DFT results

Pd₂Lu₂Li₂SiGe (R3m), superlattice, 1/1 stacking by SevenNet-0 (machine-learned potential) -> bulk modulus B0 88 GPa
cobalt nitride Co₈N (Fm-3m) by SevenNet-l3i5 (machine-learned potential) -> bulk modulus B0 175 GPa
ordered PbSe₀.₅S₀.₅ (P4/mmm), superlattice, 1/1 stacking by r2SCAN -> bulk modulus B0 54 GPa
MnPd₂Pt₂Ni₃ intermetallic (P4/nmm), superlattice, 2/2 stacking by PET-OMat-S (machine-learned potential) -> bulk modulus B0 156 GPa
cesium strontium antimonide CsSrSb (P4/nmm) by PBEsol -> bulk modulus B0 16 GPa
ordered Ta₂.₅Nb₂.₅Ru (P2/c), superlattice, 2/2 stacking by PET-OMAD-S (machine-learned potential) -> bulk modulus B0 188 GPa
InGa3N2As2 (P-4m2) by PET-OMat-S (machine-learned potential) -> bulk modulus B0 88 GPa
lanthanum scandium silicide LaSc₂Si (Cmcm) by PET-MAD-S 1.6 (machine-learned potential) -> bulk modulus B0 58 GPa
Fe₃Pt₄Ni intermetallic (I4/mmm) by PBEsol -> bulk modulus B0 236 GPa
palladium silicide Pd₂Si (Fm-3m) by PBEsol -> bulk modulus B0 182 GPa
BiAl₆SbTe₄ (P4/nmm), superlattice, 2/2 stacking by PET-OMAD-S (machine-learned potential) -> bulk modulus B0 58 GPa
MoIrCo₂ intermetallic (Amm2) by MACE-MPA-0 (machine-learned potential) -> bulk modulus B0 264 GPa
GaAlCo₂Ir₂FeHf (Pm), superlattice, 2/2 stacking by MACE-MPA-0 (machine-learned potential) -> bulk modulus B0 210 GPa
Mn4FeCoNi2 (Pmmm), 1 + 1 superlattice by PET-OMat-S (machine-learned potential) -> bulk modulus B0 146 GPa
yttrium carbide Y₅C (R-3m) by SevenNet-0 (machine-learned potential) -> bulk modulus B0 48 GPa
Li₂Eu₂Te₂HF (P2₁/m), superlattice, 2/2 stacking by SevenNet-0 (machine-learned potential) -> bulk modulus B0 42 GPa